formula  space group  system  functional  result
scheelite-type barium tungstate  I4_1/a  scandium-for-barium substitution, on 1 of 8 sublattice sites  BEEF-vdW  net magnetic moment of the simulation cell (spin only) 1.002 μ_B; max. atomic spin moment ms 0.393 μ_B
Mn7Nb6  R-3m  -  r2SCAN  E_f 0.11 eV/atom
Hg2CdSeTe2  Imm2  (100) slab, 11.3-Å-thick slab  MACE-MPA-0 (machine-learned potential)  γ_surf 0.12 J/m²
Co4TaYB4  P4/mmm  neutral yttrium antisite on the cobalt site, 40-atom supercell  r2SCAN+rVV10  DOS near EF (about ±0.4 eV) 0.522 states/eV per atom